| crystal | symmetry | system | method | remark | result |
|---|---|---|---|---|---|
| InAs | - | Fe_In center | r²SCAN+rVV10 | - | r_min(Fe–As), charge state q = 0 2.43 Å; displacement of Fe from the lattice site in charge state 0 0.05 Å |
| SiCl4 on hydroxylated α-Al2O3(0001) with 15.3 bridging OH per nm² | - | coverage 0.73 per nm², intact | RPBE-D3//r²SCAN+rVV10 | not checked against measurements | E_ads (negative for stable adsorption) -0.48 eV |
| Ti(NMe2)4 adsorbed on bare monoclinic ZrO2(-111) | - | coverage 0.75 per nm², intact | r²SCAN+rVV10 | - | q_ads (Bader, net) 0.07 e; change in vacuum level on adsorption -0.72 eV |
| In-Ga-O in the amorphous phase (In:Ga at. ratio 1:5) | - | O atom (bonded to 1 In and 2 Ga; 2.50 Å from the defect) at an O vacancy holding one H (charge -1; as H on metal; the missing O was bonded to 1 In and 3 Ga; nearest metals Ga at 1.5 Å, Ga at 2.1 Å, Ga at 2.1 Å, In at 2.3 Å and In at 3.5 Å) | r2SCAN meta-GGA | such values missed their lab check; a learned potential made the glass; metals trap two of the electrons, and in HSE06 such forms are almost never as stable as charge +1 | ¹⁷O C_Q 3.40 MHz; asymmetry ηQ of the quadrupole coupling tensor 0.72 |
| amorphous Ga-Zn oxide (Ga:Zn = 5:1) | - | Ga atom (bonded to 5 O; 3.07 Å from the defect) at interstitial H (charge +1; as a hydroxyl; nearest metals Ga at 2.5 Å, Ga at 2.5 Å, Zn at 2.6 Å, Zn at 2.9 Å and Ga at 3.1 Å) | HSE06 on r²SCAN geometries | such values missed their lab check; a learned potential made the glass | gallium-71 quadrupolar coupling C_Q -17.8 MHz |
| amorphous Ga2O3 | - | O atom (bonded to 3 Ga; 3.05 Å from the defect) at an O vacancy holding two H (charge +2; as one H on metal and a hydroxyl; the missing O was bonded to 4 Ga; nearest metals Ga at 1.8 Å, Ga at 2.1 Å, Ga at 2.2 Å, Ga at 2.4 Å and Ga at 3.3 Å) | LAK on r²SCAN geometries | such values missed their lab check; a learned potential made the glass | ¹⁷O C_Q 4.81 MHz |
| the product complex of the gas-phase ligand exchange WF6 + AlCl3 → WClF5 + AlCl2F | - | singlet | ωB97X-D3(BJ) | - | W–F distance (bond broken in the reaction) 2.16 Å; W-F Mayer bond order (bond broken by the reaction) 0.40; Al–Cl distance (bond broken in the reaction) 3.53 Å; Al-Cl Mayer bond order (bond broken by the reaction) 0.00; distance between the W and Cl atoms that become bonded in the reaction 2.23 Å; bond order (Mayer) of the W–Cl bond formed on going from reactants to products 1.34 |
| NH2 on the (111) surface of iridium | - | - | rev-vdW-DF2 | - | total net Bader charge summed over the adsorbate atoms -0.20 e; work-function difference between the surface with and without the adsorbate, one adsorbate per 1.03 nm² -0.59 eV; harmonic ν_max of the adsorbate 3424 cm^-1 |
| a-InGaZnO4 obtained at a quenching rate of 3 K ps⁻¹ | - | Ga atom (bonded to 4 O; 3.03 Å from the defect) (the lower in shift of 2 such) at an O vacancy (charge +2; the missing O was bonded to 1 In, 1 Ga and 1 Zn; nearest metals Zn at 2.3 Å, Zn at 2.8 Å, Ga at 3.0 Å, Ga at 3.0 Å and In at 3.2 Å) | r2SCAN meta-GGA | not checked against measurements; a learned potential made the glass; without the cell's charged background, about 0.2 eV higher per unit of positive charge; with the core hole its sign may differ | Ga 1s binding energy shift in the initial-state approximation, relative to the Ga mean in the pristine film -0.24 eV; initial-state chemical shift of the Ga 1s XPS binding energy from the same atom's defect-free value -0.44 eV |
| Ta | Im-3m, #229 | 1/2⟨111⟩ screw dislocation with an C interstitial, Burgers vector 1/2⟨111⟩, line along ⟨111⟩, one defect per 8.5 Å of line | DFT (PBEsol) | the same calculation in r2SCAN missed its lab check | segregation energy to the dislocation, sign chosen so that positive means attraction 0.42 eV |
| gas-phase dissociative electron attachment e⁻ + NiCp → Ni + Cp⁻ | - | - | CCSD(T)//ωB97X-D3(BJ) | not checked against measurements | thermodynamic threshold (T = 0 K) 1.46 eV |
| fluorinated wurtzite ZnO(10-10), with 11.9 F per nm² | - | reaction Zn* + F* + HCOOH(g) → Zn(HCOO)* + HF(g) at a top Zn atom (originally bonded to 4 F and 1 O), 1.34 nm² cell | RPBE//r²SCAN+rVV10 | not checked against measurements; the surface is metastable, as it has a lower form | ligand uptake energy (negative = exothermic) 0.42 eV |
| amorphous WO3 with 4.1 OH/nm² (model of the native oxide on W) | - | tricarbonyl(trimethylenemethane)ruthenium adsorbed on a full inhibitor layer of (dimethylamino)trimethylsilane (bound by SiMe3(NMe2) + H* → SiC3H9* + C2H7N; 2.7 per nm²), less one molecule per cell,, 1.46 nm² cell | optB88-vdW//r²SCAN+rVV10 | not checked against measurements; one patch of a glass that a learned potential made | E_ads of the molecule (negative = bound) -0.94 eV |
| In-Zn-O in the amorphous phase (In:Zn at. ratio 1:2) | - | Zn atom (bonded to 3 O at 1.90 to 1.92 Å), defect-free, quenched sample 2 | LAK on r²SCAN geometries | such values missed their lab check; a learned potential made the glass | ⁶⁷Zn NQCC (C_Q) 54.1 MHz |
| acetic acid adsorbed on hydroxylated monoclinic HfO2(001), with 7.6 bridging OH per nm² | - | coverage 0.95 per nm², reacted: split into C2H3O2 (on Hf) and H (on O), 1 O-H bond opened | HSE06-D3//r²SCAN+rVV10 | not checked against measurements; other products may be lower | ΔE_ads, reactive, from the gas phase (exothermic < 0) -1.70 eV |
| gas-phase dissociation Ti(SiMe3)Cl3 → TiCl3 + SiMe3 | - | - | B2GP-PLYP-D3(BJ)//ωB97X-D3(BJ) | not checked against measurements | bond strength (BDE, 0 K) 2.09 eV |
| gaseous RuBr(CO)2⁺ | - | singlet, cation of: bromodicarbonylruthenium | ωB97X-D3(BJ) | - | ZPVE 0.497 eV; smallest harmonic wavenumber 78 cm^-1; maximum harmonic wavenumber ν̃_max 2275 cm^-1 |
| In-Zn-O in the amorphous phase (In:Zn at. ratio 1:1) | - | nearest metal to an H on metal at an O vacancy holding one H (charge +1) | LAK ΔSCF on r²SCAN geometries | not checked against measurements; a learned potential made the glass; without the cell's charged background, about 0.2 eV higher per unit of positive charge; some sites include a lasting rearrangement of the glass | mean In 3d core-level binding-energy shift over 6 In sites (relative to the In mean in the defect-free film) 0.17 eV; In 3d XPS binding-energy shift from the element's average in the defect-free film (lowest of 6 sites occupied by In) -0.10 eV; In 3d core-level binding energy shift relative to the In average in the defect-free film (maximum over 6 sites where the atom is In) 0.65 eV; mean Zn 2p core-level binding-energy shift over 6 Zn sites (relative to the Zn mean in the defect-free film) 0.26 eV; Zn 2p XPS binding-energy shift from the element's average in the defect-free film (lowest of 6 sites occupied by Zn) 0.06 eV; Zn 2p core-level binding energy shift relative to the Zn average in the defect-free film (maximum over 6 sites where the atom is Zn) 0.43 eV |
| gaseous TiMeCl | - | name: chloro(methyl)titanium | CCSD(T)//ωB97X-D3(BJ) | not checked against measurements; spin-contaminated | electron affinity (vertical) 0.91 eV |
| Si3N4 on the polar faces of GaN | - | N atom (bonded to 3 Si at 1.72 to 1.75 Å; 3.2 Å from the defect's centre; 3.3 Å into the amorphous Si3N4 from the interface at the Ga face (0001) of GaN) at an N vacancy (charge +1; 3.7 Å into the amorphous Si3N4 from the interface at the Ga face (0001) of GaN) in a stack | PBEsol ΔSCF on HSE06 geometries | atoms' shifts narrowly missed their lab check; one small model of the interface; includes a wider rearrangement of the stack; includes this model's interface dipole | ΔEB(N 1s) with respect to the mean EB inside the GaN without the defect 0.09 eV; initial-state contribution to the N 1s core-level shift relative to the mean line position inside defect-free GaN -0.70 eV; screening part of ΔBE(N 1s) vs. avg. BE inside defect-free GaN 0.79 eV |
| gas-phase dissociative ionization e⁻ + TeCl(NEtMe) → TeCl⁺ + NEtMe + 2 e⁻ | - | - | r²SCAN-D4//ωB97X-D3(BJ) | not checked against measurements | thermodynamic threshold (T = 0 K) 10.56 eV |
| bare Co(0001) substrate | - | ordered monolayer of the carboxylic acid C13H26O2 (R-COOH → RCOO* + ½ H2, R = dodecyl), 5.44 molecules per nm², 2 per cell | optB88-vdW on rev-vdW-DF2 geometries | this kind of calculation missed its lab check; such changes were mostly too negative; noisy by about 0.05 eV | work function difference (coated minus uncoated) -1.55 eV |
| α-quartz SiO2 | P3221 | Mg on Si's site next to interstitial H, net spin 0 μB at charge +1 and 1 μB at charge 0, in a metastable form at charge +1 | r2SCAN meta-GGA | it has rearranged away from the named sites; one vibration describes it poorly; such barriers missed their lab check, and real ones can be far lower | classical hole-capture energy barrier from the crossing of the configuration-coordinate curves, initial charge 0 1.67 eV |
| Ag | Fm-3m, #225 | in shear on (110) along [1-10], other stresses relaxed | r2SCAN meta-GGA | - | strain energy at 17.5% shear strain 18.6 meV atom⁻¹; strain energy at 21% shear strain 23.6 meV atom⁻¹ |